- Ru(0001) (clean surface), AlCl3 adsorbed on a full inhibitor layer of (dimethylamino)trimethylsilane (bound by SiMe3(NMe2) → SiC5H14N* + ½ H2; 1.9 per nm²), less one molecule per cell,, 1.57 nm² cell, gas at 10 Pa: transition-state theory on rev-vdW-DF2//r2SCAN+rVV10 (remark: not checked against measurements; with estimated vibrations) log10 θ_mol,eq (fractional, non-reactive) at 250 °C 0.0
- amorphous HfO2 with 6.7 OH per nm², bis(cyclopentadienyl)dimethylhafnium adsorbed on a full inhibitor layer of acetic acid (bound by AcOH + OH* → C2H3O2* + H2O; 6.7 per nm²), 1.19 nm² cell, gas at 10 Pa: transition-state theory on optB88-vdW//r2SCAN+rVV10 (remark: not checked against measurements; one patch of a glass that a learned potential made; with estimated vibrations) log10 θ_mol,eq (fractional, non-reactive) at 250 °C -5.0
- amorphous Al2O3 film surface with an areal OH density of 7.2/nm², MoCl5 adsorbed on a full inhibitor layer of butylsilane (bound by SiH3(nBu) + H* → SiC4H11* + H2; 2.7 per nm²), less one molecule per cell,, 1.11 nm² cell, gas at 10 Pa: transition-state theory on rev-vdW-DF2//r2SCAN+rVV10 (remark: not checked against measurements; one patch of a glass that a learned potential made; the slab has a lower form; with estimated vibrations) log10 θ_mol,eq (fractional, non-reactive) at 400 °C -6.0
- amorphous SiO2 with 4.1 OH per nm², MoO2Cl2 adsorbed on a full inhibitor layer of acetic acid (bound by AcOH + OH* → C2H3O2* + H2O; 3.4 per nm²), less one molecule per cell,, 1.45 nm² cell, gas at 10 Pa: transition-state theory on HSE06-D3(BJ)//r2SCAN+rVV10 (remark: not checked against measurements; one patch of a glass that a learned potential made; the slab has a lower form; with estimated vibrations) log10 θ_mol,eq (fractional, non-reactive) at 400 °C -7.0
- W(110) (clean surface), pinacolborane adsorbed, 1.13 nm² cell, gas at 10 Pa: transition-state theory on rev-vdW-DF2//r2SCAN+rVV10 (remark: this method missed its lab check on desorption) log10 θ_mol,eq (fractional, non-reactive) at 250 °C 0.0
- bare TiN(100), H2O adsorbed on a full inhibitor layer of pyridine (bound by pyridine → C5H4N* + ½ H2; 4.5 per nm²), 1.78 nm² cell, gas at 10 Pa: transition-state theory on rev-vdW-DF2//r2SCAN+rVV10 (remark: r2SCAN+rVV10 missed its lab check on layers' densities and losses) log10 θ_mol,eq (fractional, non-reactive) at 250 °C -4.7
- amorphous Si3N4 with surface densities of 4.3 NH2 and 4.3 NH per nm², (cyclopentadienyl)tris(dimethylamido)hafnium adsorbed on a full inhibitor layer of 2,2,6,6-tetramethyl-3,5-heptanedione (enol) (bound by Hthd + NH2* → C11H19O2* + NH3; 1.7 per nm²), less one molecule per cell,, 1.16 nm² cell, gas at 10 Pa: transition-state theory on r2SCAN+rVV10 (remark: not checked against measurements; one patch of a glass that a learned potential made; the reference layer relaxed to a lower form; the slab has a lower form; with estimated vibrations) log10 θ_mol,eq (fractional, non-reactive) at 250 °C -7.1
- amorphous TiO2 film surface with an areal OH density of 4.1/nm², HfI4 adsorbed, 1.46 nm² cell, gas at 10 Pa: transition-state theory on optB88-vdW//r2SCAN+rVV10 (remark: not checked against measurements; one patch of a glass that a learned potential made) log10 θ_mol,eq (fractional, non-reactive) at 250 °C 0.0
- bare Cu(111), RuO4 adsorbed on a full inhibitor layer of acetylacetone (enol) (bound by Hacac → C5H7O2* + ½ H2; 2.7 per nm²), less one molecule per cell,, 1.48 nm² cell, gas at 10 Pa: transition-state theory on optB88-vdW//r2SCAN+rVV10 (remark: not checked against measurements; the inhibitors move aside, over an unknown barrier; with estimated vibrations) log10 θ_mol,eq (fractional, non-reactive) at 250 °C 0.0
- Mo(110) (clean surface), bis(ethylcyclopentadienyl)ruthenium adsorbed on a full inhibitor layer of ethanol (bound by EtOH → C2H5O* + ½ H2; 5.9 per nm²), 1.54 nm² cell, gas at 10 Pa: transition-state theory on optB88-vdW//r2SCAN+rVV10 (remark: not checked against measurements; with estimated vibrations) log10 θ_mol,eq (fractional, non-reactive) at 250 °C -7.1
- hydroxylated monoclinic ZrO2(-111), with 4.5 bridging OH per nm², carrying the product of O-H* + MoO2Cl2 → O-MoO2Cl* + HCl, H2 adsorbed, 1.33 nm² cell, gas at 10 Pa: transition-state theory on r2SCAN+rVV10 (remark: not checked against measurements; the precursor's own reaction is doubtful) log10 θ_mol,eq (fractional, non-reactive) at 250 °C -7.9